Simulation summary

| formula | theory | remark | reaction energy (each species adsorbed separately) [eV] |
|---|---|---|---|
| reaction Mo(Cp)* + O* → Mo(cyclo[CCHCHCHCH])* + OH* on Mo(110) | optB88-vdW//rev-vdW-DF2 | this method puts whole depositions too far uphill | 0.83 |